Simulation summary

According to WC, triclinic BaAu2SiS3Se (space group P1) has a computed energy gap of 1.0 eV.

According to HSE06, trigonal MgGeZnSe3 (space group P3m1) has a computed energy gap of 0.5 eV.

At the HSE06+D3 level, trigonal PoBiBr (space group P3m1) shows a computed energy gap of 1.2 eV.

According to HSE06+D3(BJ), monoclinic HfSnS3Se (space group Cm) ([010] axis strained uniaxially by -2.4%) (remark: doubtful) has a computed energy gap of 0.3 eV.

At the PBEsol level, orthorhombic Sb5GaP5As (space group Pmm2) shows a computed energy gap of 0.0 eV.

According to HSE06+D3(BJ), CTe2 (space group Ibam) (remark: doubtful: the gap is so narrow that the bands may be crossed or inverted) has a computed energy gap of 0.0 eV.

According to HSE06, Ag2Li2TiS4 (space group I-42m) (+1% uniaxial strain along [001]) has a computed energy gap of 3.0 eV.

According to r2SCAN+SOC, rhombohedral Rh3Ni (space group R-3m) has a computed energy gap of 0.0 eV.